cubic Cu3AsSe4 (space group P-43m, #215)
functional: optB86b-vdW
density of states within about 0.4 eV of the Fermi level: 0.476 states/eV per atom

ZnBeS2, thin (010)-oriented layer, approx. thickness: 7 Å, orientation: {110} (parent cubic basis), substitution: Te for outermost S
functional: r²SCAN
computed smallest direct gap: 2.468 eV

Ca3Mg2Ag (space group C2/m)
functional: r²SCAN
lattice constant a: 5.455 Å
lattice constant b: 16.32 Å
lattice constant c: 7.826 Å

orthorhombic Al4Ga3AgCa2 (space group C222, #21)
functional: PBEsol
remark: doubtful: it relaxed to a cell whose proportions differ from the given one's by over 8%
density of states within about 0.4 eV of the Fermi level: 0.283 states/eV per atom

rhombohedral Pb7Se6Te (space group R-3m, #166), neutral missing Se atom (v_Se) (site 2 of 3), 42-atom simulation cell
functional: HSE06
computed widest gap near the Fermi level: 0.608 eV
computed gap between filled and empty levels: 0.608 eV

Y2FeAl2Ga4 (space group I4/mmm)
functional: r²SCAN
bulk modulus: 86 GPa

monoclinic AgAu4 (space group C2/m, #12), Cd-for-Au substitution (Cd_Au), site fraction 1/24
functional: r²SCAN
lattice constant a: 9.100 Å
lattice constant b: 4.167 Å
lattice constant c: 6.442 Å
mean distance from the doped site to its 12 nearest neighbours: 2.923 Å
change in volume per atom: 0.389 %

HgZn3S3Se (space group R3m)
functional: PET-MAD-S 1.6+D3(BJ) (machine-learned potential)
elastic constant C44: 22.47 GPa
Poisson's ratio (Hill average): 0.331
longitudinal speed of sound in a polycrystal: 4.310 km/s
transverse speed of sound in a polycrystal: 2.165 km/s
elastic Debye temperature: 259.9 K

tetragonal Zn3AuSr(100) slab (space group I4mm, #107), film 6.4 angstroms in thickness
functional: PBEsol
surface energy: 0.89 J/m²

FrYPo2 (space group P63/mmc), I substituting for Po, 25% I
functional: HSE06
remark: doubtful
computed widest gap near the Fermi level: 1.237 eV
net spin moment of the cell: 0.250 μB
largest spin moment on one atom: 0.135 μB

tetragonal magnesium indium selenide (space group I-4, #82), Te-for-Se substitution (Te_Se), site fraction 1/20
functional: PBEsol
substitution energy: 0.55 eV

tetragonal CaSrRb2As2 (space group P-4m2, #115), Sb-for-As substitution (Sb_As), site fraction 1/8
functional: PET-OMat-S (machine-learned potential)
substitution energy: 0.12 eV

tetragonal IrRu2Sc3(110) slab (space group P4/mmm, #123), film 9.0 angstroms in thickness
functional: PBEsol
surface energy: 2.15 J/m²

orthorhombic Ni2CoVSi5(010) slab (space group Imm2, #44), film 3.8 angstroms in thickness
functional: TM
electron affinity: 4.48 eV

monoclinic BiCu2O4 (space group C2/c, #15), Se-for-Bi substitution (Se_Bi), site fraction 1/4
functional: PBEsol+DMFT
largest lasting moment of a d shell in the paramagnet: 0.831 μB
largest instantaneous moment of a d shell: 0.949 μB

tetragonal Ga2Ir3Fe(101) slab (space group P4/mmm, #123), film 8.5 angstroms in thickness
functional: optB88-vdW
work function: 4.44 eV

Bi4SnSiO10 (space group Cm)
functional: PBEsol
mean electron effective mass: 0.54 electron masses

NiAs-type aluminum phosphide, Ge-for-P substitution (Ge_P), site fraction 1/24
functional: optB86b-vdW
remark: doubtful: it includes the strain energy of another functional's geometry
substitution energy: 1.66 eV

orthorhombic Rh4Ir5(001) slab (space group Immm, #71), film 11.4 angstroms in thickness
functional: LDA
work function: 5.38 eV

BaSrGe2 (space group Pmc21), (010) surface, 12.5 Å film
functional: r²SCAN
mean distance to the nearest neighbour: 2.921 Å
distance between the film's outermost nuclei: 11.36 Å
shortest distance between two atoms: 2.604 Å

monoclinic Ir3ZrMg2 (space group P2/m, #10), Hf-for-Zr substitution (Hf_Zr), site fraction 1/8
functional: r²SCAN+SOC
remark: doubtful: it includes the strain energy of another functional's geometry
substitution energy: -0.31 eV

La5NS4 (space group R-3m), (100) surface, 13.6 Å film
functional: r²SCAN
surface energy: 1.20 J/m²

tetragonal Rb3O4F(100) slab (space group I4/mmm, #139), film 8.1 angstroms in thickness
functional: HSE06
remark: doubtful: it includes the strain energy of another functional's geometry
surface energy: 0.14 J/m²

hexagonal V3ScB8 (space group P6/mmm, #191), neutral vanadium-on-Sc antisite, 48-atom simulation cell
functional: r²SCAN+rVV10
density of states within about 0.4 eV of the Fermi level: 0.349 states/eV per atom